DFT results

compound	space group	method	magnetization M [μB/atom]
monoclinic Zn2Ni3Co2Se7	C2	r²SCAN	0.00
Li5Mg4SiAs3	P-43m	r²SCAN	0.00
tetragonal SrPbCu2O4	I4mm	r²SCAN	0.00
In2TeS2	Cmc21	r²SCAN+rVV10	0.00
tetragonal Li4Zn2Al4Si5	I-4	r²SCAN	0.00
tetragonal Pa2U2Sb3	P-4m2	GGA-PBE	0.00
rhombohedral GdV6Sn4	R-3m	r²SCAN	0.57
rhombohedral CaThB2N4	R32	r²SCAN+rVV10	0.00